DFT results

According to r2SCAN+rVV10, the reaction NH3(g) → NH2* + H* (dissociative adsorption; NH2 goes to the In rest atom and H to the In adatom) at an adatom and the nearest rest atom (bare In and bare In) on clean InN(0001)-2×2 with In adatoms (1.30 nm² cell) (remark: its electronic state is in doubt; the path was followed in a higher electronic state) has a bond distance of the new N-In bond in the product state of 2.19 Å and a bond distance of the new H-In bond in the product state of 2.14 Å.